DFT results

Calculations on FeMnH₄ (space group P1, no. 1) with DFT-HSE06 yield a calculated band gap of 2.71 eV.

Calculations on Li3Sb4O12 (space group P-1) with DFT-HSE06 yield a calculated band gap of 1.94 eV.

Calculations on PtCs₂Te₂ (space group Immm, no. 71) with DFT-HSE06 yield a calculated band gap of 1.77 eV.

With r2SCAN+rVV10, we obtain for Mo₁₄V₁₃AuO₇₇ (space group R3, no. 146) a calculated band gap of 1.37 eV.

With DFT-HSE06, we obtain for CuAsSe (space group Pbcn, no. 60) a calculated band gap of 0.64 eV.

With HSEsol, we obtain for pyrochlore LHO (space group Fd3̄m, no. 227) a calculated band gap of 5.85 eV. Experiment gives La2Hf2O7 (Fd-3m) a band gap of 5.6 eV (film, photoconductivity).

Calculations on karrooite (magnesium dititanate) with DD-r2SCANH yield a calculated band gap of 5.20 eV. Experimentally, it has a band gap of 3.6 eV (298 K).

Calculations on VSbO₅ (space group C2/c, no. 15) with DFT-HSE06 yield a calculated band gap of 3.50 eV.

Calculations on Co₂ZnS₄ (space group Fd3̄m, no. 227) with HSEsol yield a calculated band gap of 1.62 eV.

Calculations on Be₃CsSi₅P₉ (space group P222₁, no. 17) with r2SCAN+rVV10 yield a calculated band gap of 0.00 eV.

Calculations on Ce₂AsO₂ (space group P6₃/mmc, no. 194) with DFT-r2SCAN yield a calculated band gap of 0.00 eV.

Calculations on ZnBiO₂Cl (space group P4mm, no. 99) with r2SCAN+D4 yield a calculated band gap of 2.31 eV.

With G0W0 with spin-orbit coupling, we obtain for AgIn3Te2Se3 (space group P1) a calculated band gap of 1.51 eV.

With r2SCAN+U, we obtain for W₄Bi₁₁LaTe₄O₄₂ (space group P1, no. 1) a calculated band gap of 2.04 eV.

Calculations on Y2Mg3ONSe3Br (space group P21/m) with DFT-HSE06 yield a calculated band gap of 2.50 eV.

With G0W0 with spin-orbit coupling, we obtain for SbB₃Se₆ (space group P1̄, no. 2) a calculated band gap of 3.17 eV.